crystal; space group; system; method; nearest-neighbor I-Al distance (charge state +2) [Å]; I off-site displacement, q = +2 [Å]
Al₂SbAs; #115; I incorporated on the As sublattice (I_As), ordered alloy; HSE; 2.90; 0.00